According to rigid-ion Morse (force field), the (100) surface of MgZn2O3 [C2/m] (8.9 Å film) has a specific surface energy of 2.0 J m-2.
According to DFT-PBEsol, MgScPtSi (magnesium scandium platinum silicide) [P6_3mc] has an atomic volume of 17 Å3/atom.
According to DFT (LDA), the (010) face of VCoSi (vanadium cobalt silicide) [Pnma] (slab thickness = 5.3 Å) (remark: doubtful: it includes the strain energy of another functional's geometry) has a specific surface energy of 3.5 J m-2.
According to PET-MAD-S 1.6 (machine-learned potential), a sheet of Mo4Se3STe4 has a formation enthalpy of -0.5 eV atom⁻¹.
At the DFT-HSE06 level, Cs2InAlBr4Cl2 [I4/mmm] (remark: doubtful: it includes the strain energy of another functional's geometry) shows an excess enthalpy over a mechanical mixture of Fm-3m Cs2InAlBr6 and Fm-3m Cs2InAlCl6 of 0.186 meV atom⁻¹.
According to PET-OMat-S (machine-learned potential), Li2AlGaTe4 (lithium aluminum gallium telluride) [I-4] has an isotropic shear modulus μ (Hill approximation) of 13.88 GPa, a modulus of elasticity (Hill average) of 35.59 GPa, a highest zone-center phonon frequency of the computed cell of 315.6 cm-1, an excess enthalpy over a mechanical mixture of I-42d LiGaTe2 and I-42d LiAlTe2 of 0.188 meV atom⁻¹, a Poisson's ratio (Voigt–Reuss–Hill average) of 0.282 and a polycrystalline longitudinal sound velocity of 3.302 km/s.
According to DFT-PBE, Ba2TaSnO6 [Fm-3m] (remark: doubtful: the cell and its end members may not have kept one structure) has an excess enthalpy over a mechanical mixture of Pm-3m BaSnO3 and Pm-3m BaTaO3 of -65.18 meV atom⁻¹.
According to DFT-PBE, cuprite (dicopper oxide) has a cell parameter a of 4.298 angstrom. As measured, it has a = 4.27 Å (cuprite).
According to DFT-PBE, In_Al (12-fold site) in Y3Ti3Al2C2 (yttrium titanium aluminum carbide) [Cmm2] (1 of 6 replaced) has a DOS near E_F (about ±0.4 eV) of 0.678 states/eV per atom.
According to DFT-PBE, the ordered Ga0.5Al0.5N(11-20) surface [P3m1] (slab thickness = 9.4 Å) has an ionisation energy of 5.8 eV.
At the SevenNet-0 (machine-learned potential) level, the (010) face of YSc2N3 (yttrium scandium nitride) [Immm] (slab thickness = 7.0 Å) shows a specific surface energy of 1.1 J m-2.
At the WC level, the (0001) surface of rhombohedral Sb [R-3m] (14.7 Å film) shows a theoretical bandgap energy of 0.0 eV. In experiments on bulk Sb (amorphous), the band gap is 0.1 eV.